DFT results

- AlN, point defect Os(Al), charge -2, spin 3/2, about C3v symmetry, nucleus: Al with 4 N at 1.83 to 1.91 Å, 3.36 Å from the atom with the most spin, mean of 3 alike: PBEsol on HSE06 geometries (remark: the isotropic part lacks core polarization) isotropic ²⁷Al hyperfine coupling a 6.41 MHz, axial ²⁷Al hyperfine coupling b (A∥ = a + 2b) 0.50 MHz
- theta-Al₂O₃ in C2/m, F(O)-F(O) associate, charge +1, spin 1/2, on the O site with 3 Al at a mean 1.83 Å and the O site with 3 Al at a mean 1.79 Å, about C1 symmetry, nucleus: Al with 3 O at 1.75 to 1.80 Å and 1 F at 1.98 Å, 2.71 Å from the atom with the most spin: r2SCAN on HSE06 geometries (remark: this charge is never the stable one; the isotropic part lacks core polarization) isotropic ²⁷Al hyperfine coupling a 360 MHz, axial ²⁷Al hyperfine coupling b (A∥ = a + 2b) 22.0 MHz